GGA-PBEsol predicts that Al₄Pd₂Sc₃ (space group P6̄, #174) has a calculated band gap of 0.0 eV.
HSE predicts that the (100) surface of YPd2Au8 (space group C2/m) (14.4 Å film) has a calculated band gap of 0.0 eV.
HSE12s predicts that Ni₄CaBaGe₂(112̄0) (space group P6̄m2, #187) (8.1 Å slab) has a calculated band gap of 0.0 eV.
HISS gives Pd₄Cr(110) (space group I4/m, #87) (8.6 Å slab) (remark: not the ground state) a calculated band gap of 0.0 eV.